First-principles data

crystal	space group	theory	bulk modulus B [GPa]
Ca(OF2)2(PF6)2	P-1, #2	r²SCAN+rVV10	11